* trigonal HfZr2N3 (P-3m1): r²SCAN+rVV10 near-Fermi-level density of states (DOS, window half-width ≈ 0.4 eV) 0.314 states/eV per atom
* monoclinic TiWAl6 (C2/m), neutral C at an interstitial site, 24-atom cell: PBE near-Fermi-level density of states (DOS, window half-width ≈ 0.4 eV) 0.320 states/eV per atom